Calculations on FMoO2 (P4/mmm, No. 123) with r²SCAN+rVV10 yield a magnetic moment of 0.00 μB/atom.
With r²SCAN, we obtain for Al4Si3 (P4/mmm, No. 123) a magnetic moment of 0.00 μB/atom.
With r²SCAN, we obtain for B2MnV (Amm2, No. 38) a magnetic moment of 0.53 μB/atom.
With HSE06, we obtain for O9V2W2 (R-3c, No. 167) a magnetic moment of 0.00 μB/atom.
With r²SCAN, we obtain for GeLuNb (Pnma, No. 62) (remark: the magnetic order is undecided) a magnetic moment of 0.19 μB/atom.
Calculations on AsS3Sb (Pnma, No. 62) with HSE06+D3 yield a magnetic moment of 0.00 μB/atom.
With r²SCAN+U, we obtain for MnOF (Pmn21) a magnetic moment of 1.33 μB/atom.
Calculations on CaFe2N3Sc (P2_1/m, No. 11) with r²SCAN yield a magnetic moment of 0.00 μB/atom.
Calculations on BiLiPo2 (R-3m, No. 166) with r²SCAN+rVV10 yield a magnetic moment of 0.00 μB/atom.
Calculations on Cu2MgS5Y2 (Cmcm, No. 63) with r²SCAN yield a magnetic moment of 0.00 μB/atom.
With r²SCAN, we obtain for Ba3O16Y8Zn (P-4m2, No. 115) a magnetic moment of 0.00 μB/atom.
Calculations on CoGa2Se3 (P-3m1) with r²SCAN+rVV10 yield a magnetic moment of 0.12 μB/atom.
With r²SCAN+rVV10, we obtain for LaGa3O6 (Cmc21) a magnetic moment of 0.00 μB/atom.
Calculations on BiGaO3 (Pmc2_1, No. 26) with r²SCAN yield a magnetic moment of 0.00 μB/atom.
With r²SCAN, we obtain for Co2MnMo (P4_2/mmc, No. 131) a magnetic moment of 0.00 μB/atom.
Calculations on ordered Ba0.375Sr0.625Si2 (Pm, No. 6) with r²SCAN yield a magnetic moment of 0.00 μB/atom.
Calculations on Ga2HfO5 (P-1, No. 2) with r²SCAN yield a magnetic moment of 0.00 μB/atom.
With r²SCAN, we obtain for Co3MgZn2 (R3m, No. 160) a magnetic moment of 0.72 μB/atom.
Calculations on BaFeInO4 (P21) with r²SCAN+U yield a magnetic moment of 0.00 μB/atom.
With r²SCAN+U, we obtain for CrCuMnO4 (Imma, No. 74) a magnetic moment of 0.86 μB/atom.
Calculations on potassium permanganate (KMnO4) (Pnna, No. 52) with r²SCAN yield a magnetic moment of 0.00 μB/atom.
With r²SCAN, we obtain for CuFe4GaPt2 (I4/mmm, No. 139) a magnetic moment of 1.51 μB/atom.
With r²SCAN+U, we obtain for Lu2NiO5 (Cmcm, No. 63) a magnetic moment of 0.00 μB/atom.
Calculations on cesium strontium bromide (CsSrBr3) (Pnma, No. 62) with r²SCAN yield a magnetic moment of 0.00 μB/atom.